DFT results

Within PET-OMat-S (machine-learned potential), tetragonal YSc2Ga2N5 (I4/mmm) is found to have a formation energy of -1.03 eV per atom.
Within DFT (PBEsol), trigonal Ni2CoAl3 (P3m1) is found to have a formation energy of -0.20 eV per atom.
Within MACE-MPA-0 (machine-learned potential), rhombohedral Gd6UO12 (R-3) is found to have a formation energy of -3.65 eV per atom.
Within PET-MAD-S 1.6 (machine-learned potential), monoclinic AlZr5C6 (C2/m) is found to have a formation energy of -0.74 eV per atom.
Within DFT-LDA, trigonal BaSrHg2P2 (P-3m1) is found to have a formation energy of -0.65 eV per atom.
Within DFT (PBEsol), tetragonal Rb2TlAlCl6 (P4/mmm) is found to have a formation energy of -1.44 eV per atom.
hexagonal SrPtPb (P63/mmc) was studied in MACE-MPA-0 (machine-learned potential), where its formation energy equals -0.60 eV per atom.
Within MACE-MPA-0 (machine-learned potential), monoclinic HfZr2NiSi4 (Pm) is found to have a formation energy of -0.64 eV per atom.
rhombohedral Sc4Ni3In (R-3m) was studied in HSE06 hybrid DFT, where its formation energy equals -0.47 eV per atom.
monoclinic La6In3PSe2 (C2/m) was studied in HSE06 hybrid DFT, where its formation energy equals -1.29 eV per atom.
Within RPA@r²SCAN, V4Si2CN (P-3m1) is found to have a formation energy of -0.64 eV per atom.
Mn3Ni2 (P4/mmm) was studied in SevenNet-0 (machine-learned potential), where its formation energy equals -0.04 eV per atom.